Task: estimate the r2SCAN result for a neutral barium vacancy in Ba2AgGa4Ge3 [P-4m2, no. 115] (periodic cell with 30 atoms).
Answer: mean outward shift of the defect site's first shell of neighbours -0.053 Å and largest shift of a host atom 0.129 Å